Calculated properties

Task: estimate the HSE06 hybrid DFT result for RbKCl$_2$F$_{12}$ in #148.
Answer: mixing enthalpy with respect to R$\bar{3}$ KClF$_6$ and R$\bar{3}$ RbClF$_6$ 0.569 meV/atom